First-principles data

Compound; Symmetry; Case; Theory; Remark; Result
Ba3SrO4; Cmmm; -; LDA; -; hole conductivity effective mass (directional harmonic mean) 0.894 mₑ
magnesium titanate; Cmcm; on the lattice of MgSiO3; WC; -; hole conductivity effective mass (directional harmonic mean) 0.732 mₑ
K3Tl2Br5; I4/mmm; -; MS0; -; hole conductivity effective mass (directional harmonic mean) 0.588 mₑ
SnCd2ZnSe4; P1; -; TM; -; hole conductivity effective mass (directional harmonic mean) 0.728 mₑ
SrPtO3; P6322; -; TASK; -; hole conductivity effective mass (directional harmonic mean) 2.258 mₑ
MgZrCoIn; F-43m; on the lattice of MgZrIrIn; optB86b-vdW; -; "hole conductivity effective mass (directional harmonic mean) 1.122 mₑ; Hill shear modulus 35.15 GPa; Young's modulus E in the Hill approximation 92.70 GPa; C44 49.78 GPa; VRH Poisson's ratio 0.319"
Al3B3N5P; Cm; -; r2SCAN+D3(BJ); doubtful; hole conductivity effective mass (directional harmonic mean) 0.526 mₑ
Sc3Ga2Al3P8; Cmm2; -1.6% biaxial strain in the (001) plane; GGA-PBEsol; doubtful; hole conductivity effective mass (directional harmonic mean) 1.103 mₑ
Cu2Bi2HfO4SeS; Cmcm; -; r²SCAN; doubtful; hole conductivity effective mass (directional harmonic mean) 0.782 mₑ
CaAg2S2; P-3m1; at 5 GPa; r²SCAN; -; "hole conductivity effective mass (directional harmonic mean) 0.490 mₑ; median optical excitation energy 5.820 eV"
InAlS2Se; Cmc2_1; +3% biaxial strain in the (010) plane; LMBJ; -; hole conductivity effective mass (directional harmonic mean) 1.041 mₑ
CdHgZn3Se5; Imm2; +3% biaxial strain in the (001) plane, other dimensions held; r²SCAN; -; "hole conductivity effective mass (directional harmonic mean) 0.201 mₑ; strain energy 15.82 meV/atom; avg. in-plane stress (+ = tension) 3.310 GPa"
Rb6H4ClF; C2/m; on the lattice of K6H4ClF; r²SCAN; doubtful; hole conductivity effective mass (directional harmonic mean) 1.685 mₑ
TaNbN2; Imm2; -; LDA; -; hole conductivity effective mass (directional harmonic mean) 0.162 mₑ
PbBi2Te2Se2; P2/m; -1.5% uniaxial strain along [100]; r2SCAN+rVV10; -; "hole conductivity effective mass (directional harmonic mean) 0.203 mₑ; strain energy 1.179 meV/atom; uniaxial tensile stress (negative in compression) -0.752 GPa"
C8H6O4S2W; P-1; at 3 GPa; r2SCAN+D3(BJ); doubtful: the cell isn't fully relaxed; hole conductivity effective mass (directional harmonic mean) 3.715 mₑ
CdPbSSe; R3m; -; GGA-PBEsol; -; hole conductivity effective mass (directional harmonic mean) 0.688 mₑ
Sb2Se2S; R3m; -; vdW-DF-cx; doubtful: the gap is so narrow that the bands may be inverted; hole conductivity effective mass (directional harmonic mean) 0.465 mₑ
C4H6N4O3S2; P-1; -; LDA; -; hole conductivity effective mass (directional harmonic mean) 5.683 mₑ
MgHg4Zn2Se7; Imm2; -; r²SCAN; doubtful: the gap is so narrow that the bands may be inverted; hole conductivity effective mass (directional harmonic mean) 0.095 mₑ
RbKCuP; P2_1/m; -; HSE; doubtful; hole conductivity effective mass (directional harmonic mean) 2.502 mₑ
AlGaN2; P3m1; +1.2% uniaxial strain along [0001]; SCAN; -; "hole conductivity effective mass (directional harmonic mean) 0.605 mₑ; strain energy 1.714 meV/atom; uniaxial tensile stress (negative in compression) 4.425 GPa"
In2Al6As7P; P3m1; -; LDA; -; hole conductivity effective mass (directional harmonic mean) 0.219 mₑ
mercury tungstate; I4_1/a; -; BEEF-vdW; -; hole conductivity effective mass (directional harmonic mean) 2.643 mₑ